Calculated properties

Crystal & System & Method & Remark & ⁹¹Zr isotropic hyperfine coupling constant [MHz] \\
\hline
baddeleyite (zirconium oxide) & O-site C complexed with Zr-site Sc, charge +1, spin 1, on the O site with 3 Zr at a mean 2.09 Å, about C1 symmetry, nucleus: Zr with 6 O at 2.10 to 2.23 Å and 1 C at 2.37 Å, 2.37 Å from the atom with the most spin & PBEsol on HSE06 geometries & the isotropic part is numerically unsure by about 3 MHz; the isotropic part lacks core polarization & -33.9 \\